{"formula": "hydrogen-passivated silicon (111) surface", "case": "reaction Ga(CH3)3(g) + H* → Ga(CH3)2* + CH4(g) (exchange with a surface group; the two bonds swap partners) at a surface Si atom, A = 1.15 nm² per surface cell", "xc": "transition-state theory on rev-vdW-DF2//r²SCAN+rVV10", "remark": "not checked against measurements", "log₁₀ of the rate of crossing the barrier from the gas, per free site, in s⁻¹, at p = 1 Torr and T = 400 °C": -6.1, "log₁₀ of the rate of crossing the barrier from the gas, per free site, in s⁻¹, at p = 1 Torr and T = 600 °C": -4.6, "log₁₀ of the rate of crossing the barrier from the gas, per free site, in s⁻¹, at p = 1 Torr and T = 800 °C": -3.7, "log₁₀ of the rate of crossing the barrier from the gas, per free site, in s⁻¹, at p = 1 Torr and T = 1000 °C": -3.0, "log10 of the rate constant in s⁻¹ from the adsorbed state at 400 °C": 3.3, "log10 of the rate constant in s⁻¹ from the adsorbed state at 600 °C": 5.3}
{"formula": "adsorbate-free ZrN(100)", "case": "etch step *NH + HF(g) → F (on 1 Zr) + *NH-H (HF splitting its H-F bond; once the site has reacted with 1 HF), surface area of 1.36 nm² per cell", "xc": "transition-state theory on rev-vdW-DF2//r²SCAN+rVV10", "remark": "not checked against measurements; a barrierless path may exist", "log10 of the rate per vacant site in s⁻¹ for barrier crossing from the gas phase, 1 Torr and 600 °C": 4.4, "log10 of the rate constant (s⁻¹) from the adsorbed state at 25 °C": -2.8, "log10 of the rate constant (s⁻¹) from the adsorbed state at 250 °C": 4.2, "log10 of the rate constant (s⁻¹) from the adsorbed state at 600 °C": 8.0}
{"formula": "monoclinic HfO2(-111) bearing 2.3 terminal OH and 2.3 bridging OH per nm² (hydroxylated)", "case": "reaction O-H* + SnBr4 → O-SnBr3* + HBr (first ligand exchange), in-plane supercell area of 1.31 nm²", "xc": "transition-state theory on rev-vdW-DF2//r²SCAN+rVV10", "remark": "r2SCAN+rVV10 missed its lab check on barriers; a lower path may exist; the products lie above the transition state", "base-10 logarithm of the forward reaction rate (s⁻¹ per vacant site) for the gaseous reactant at 1 Torr and 300 °C": 3.2, "base-10 logarithm of the forward reaction rate (s⁻¹ per vacant site) for the gaseous reactant at 1 Torr and 400 °C": 2.8, "common logarithm of the barrier-crossing rate constant in s⁻¹, starting from an intermediate, T = 100 °C": 0.5, "common logarithm of the barrier-crossing rate constant in s⁻¹, starting from an intermediate, T = 200 °C": 3.1, "common logarithm of the barrier-crossing rate constant in s⁻¹, starting from an intermediate, T = 300 °C": 4.9, "common logarithm of the barrier-crossing rate constant in s⁻¹, starting from an intermediate, T = 400 °C": 6.1}
{"formula": "H-covered 4H-SiC(0001)", "case": "reaction SiH4(g) + H* → SiH3* + H2(g) (exchange with a surface group; the molecule's Si atom gives one of its own H atoms to the leaving group, and takes the surface's) at a surface Si atom, 0.98 nm² cell", "xc": "transition-state theory on r²SCAN+rVV10", "remark": "not checked against measurements", "log₁₀ of the rate of crossing the barrier from the gas, per free site, in s⁻¹, at p = 1 Torr and T = 1100 °C": -1.7, "log₁₀ of the rate of crossing the barrier from the gas, per free site, in s⁻¹, at p = 1 Torr and T = 1350 °C": -0.3, "log₁₀ of the rate of crossing the barrier from the gas, per free site, in s⁻¹, at p = 1 Torr and T = 1600 °C": 0.7}